orthorhombic YPb₂TaO₆ in Amm2, no. 38, (0 1 0) face, 6.2 Å thick film by DFT (PBE) → surface energy σ 0.48 J/m2
trigonal Sc₂Ge₂S₅ in P-3m1, no. 164, two-dimensional crystal, 1-layer-thick film by DFT (LDA) → CBM depth below vacuum 5.31 eV
orthorhombic Pd₄Co₂Si₃ in Amm2, no. 38, (0 1 0) face, 5.2 Å thick film by DFT (PBE) → total magnetic moment per atom 0.18 μB/atom
cubic IrCoAl₂ in Fm-3m, no. 225, (1 1 0) face, 8.3 Å thick film by DFT (PBEsol) → D(E) averaged from about 0.2 eV below to about 0.2 eV above EF 0.625 states/eV per atom
rhombohedral RuCoPd₂Si₈ in R-3m, no. 166 by DFT (r2SCAN) → D(E) averaged from about 0.4 eV below to about 0.4 eV above EF 0.267 states/eV per atom
orthorhombic TiSiGe in Fdd2, no. 43, (1 0 0) face, 6.1 Å thick film by DFT (PBEsol) → average nearest-neighbor distance 2.509 Å, slab thickness d between the centres of the outermost atoms 5.109 Å, shortest interatomic distance 2.464 Å
LaY2LuO6 in Pm, neutral Y vacancy (4-fold site), 30-atom cell by DFT (PBEsol) (remark: doubtful) → cell spin magnetic moment 3 Bohr magnetons
Cd2PI in P3m1 by PET-OMAD-S+D3(BJ) (machine-learned potential) (remark: without LO-TO splitting) → ω_max(Γ) 321 cm-1
CuAl₅, (001)-cut slab, t_film ≈ 13 Å, surface ∥ parent {111}_cubic, outermost Al → Ga by DFT (PBEsol) → electron work function 4.28 eV
orthorhombic Co₂NiPt₂CuAl₆ in Pmm2, no. 25 by PET-OMat-S (machine-learned potential) → enthalpy of formation -0.66 eV atom⁻¹
triclinic Si₂AsP₃O₁₄ in P1, no. 1 by MACE-MPA-0 (machine-learned potential) → VRH shear modulus G 94.61 GPa, Young's modulus (Voigt–Reuss–Hill average) 233.8 GPa, maximum zone-centre vibrational frequency of the computational cell 1176 cm-1, ΔH_mix relative to SiP₂O₇ (P21/c) and SiAs₂O₇ (P21/c) 6.504 meV per atom, ν_VRH 0.236, longitudinal wave velocity of the polycrystalline aggregate 8.640 km s⁻¹
rhombohedral Mn₂ZrSnO₆ in R3, no. 146 by PET-OMat-S (machine-learned potential) (remark: not the ground state) → volume 12.4 A^3/atom
rutile GeO2 in P42/mnm, (001) surface, 7.3 Å film by PBE+D3 → CBM depth below vacuum 6.57 eV
rhombohedral C₃Si in R3m, no. 160 by DFT (PBE) → enthalpy of formation 0.42 eV atom⁻¹
InGa₃Se₄, two-dimensional crystal by DFT (PBEsol) → average two-dimensional elastic modulus E2D 64.04 N/m, mixing enthalpy ΔH_mix with respect to InSe and GaSe in the same 2D structure 14.89 meV per atom
orthorhombic Mo₂S₃Se in Pmn2₁, no. 31, substitutional nitrogen impurity at the sulfur site (site 3 of 3), 1/12 substitution by PBE+D3(BJ) → lattice parameter a 3.169 Å, unit-cell parameter b 12.22 Å, c-axis lattice parameter 5.482 Å, average bond length at the dopant site (3 nearest neighbors) 2.008 Å, ΔV_atom/V_atom -1.402 %